Calculated properties

ordered Sn0.5Si0.5O2 (F-43m, cubic) was studied in DFT-r2SCAN, where its average volume per atom equals 22 Å³ per atom.